crystal  case  functional  remark  desorption energy of the etch product [eV]
fluorinated (-111)-oriented slab of monoclinic HfO2 with 18.3 × 10¹⁴ fluorine atoms per cm²  reaction Hf(TMEDA)* + 4 F* → Hf vacancy + HfF4(TMEDA)(g) (TMEDA = tetramethylethylenediamine) at a top Hf atom (originally bonded to already come out onto the surface, 6.3 Å from its site, and has 6 F), 1.31 nm² cell of a rebuilt version of the surface  ωB97M-V//r²SCAN+rVV10  not checked against measurements; the surface has many rebuilt forms, and lower ones may exist; the surface is metastable, as it has a lower form  3.66
clean NiO(100) surface  reaction NiCl2(NMe3)2* + 2 H* (on O) → Ni vacancy holding 2 H + NiCl2(NMe3)2(g) at a top Ni atom (originally bonded to 5 O), lateral cell area of 1.38 nm²  HSE06-D3(BJ)//r²SCAN+rVV10  not checked against measurements  2.07
GaF3(01-12) at its fivefold site  reaction GaCl* + 2 F* → Ga vacancy + GaF2Cl(g) at a top Ga atom (originally bonded to 5 F), lateral cell area of 2.01 nm²  RPBE//r²SCAN+rVV10  not checked against measurements; a state may be metastable  1.72
MgCl2 (10-14) surface  reaction MgI* + Cl* → Mg vacancy + MgClI(g) at a top Mg atom (originally bonded to 5 Cl), lateral cell area of 1.56 nm²  ωB97M-V//r²SCAN+rVV10  not checked against measurements  3.24
FeCl2 (10-14) surface  reaction Fe(CO)* + 2 Cl* → Fe vacancy + FeCl2(CO)(g) at a top Fe atom (originally bonded to 5 Cl), lateral cell area of 1.50 nm²  rev-vdW-DF2//r²SCAN+rVV10  not checked against measurements; another spin state is close in energy; includes a rearrangement of the surface; its electronic state is in doubt; the vacancy's form may be peculiar to r2SCAN+rVV10  1.10
rutile SnO2(110) fluorinated to a coverage of 9.3 F atoms/nm²  reaction Sn(CH3)4* → Sn vacancy + Sn(CH3)4(g) at a top Sn atom (originally bonded to 5 O and 1 F), lateral cell area of 1.29 nm²  HSE06-D3(BJ)//r²SCAN+rVV10  not checked against measurements; a state may be metastable; sensitive to the slab's thickness; the last uptake includes an O atom's return to its site  0.94
amorphous AlOF (a-AlOF)  reaction AlCl3* → Al vacancy + AlCl3(g) at a top Al atom (originally bonded to 4 F and 2 O), 1.39 nm² cell of a rebuilt version of the surface  rev-vdW-DF2//r²SCAN+rVV10  not checked against measurements; a state may be metastable; one site of one small amorphous model  3.89
YF3(010)  reaction Y(hfac)3* → Y vacancy + Y(hfac)3(g) at a top Y atom (originally bonded to 8 F), 1.66 nm² cell  RPBE//r²SCAN+rVV10  not checked against measurements; a state may be metastable; crowded by its periodic images  -2.07